Calculated properties

gaseous MoO2Cl(NEtMe), name: chloro(ethylmethylamido)dioxomolybdenum by B2GP-PLYP-D3(BJ)//ωB97X-D3(BJ) (remark: not checked against measurements; the ion is at best metastable) => adiabatic IE 8.92 eV
gaseous ZrCl2(NSi2H6), name: dichloro(disilylamido)zirconium by ωB97M-V//ωB97X-D3(BJ) (remark: not checked against measurements) => adiabatic ionization energy (rearranged cation) 6.43 eV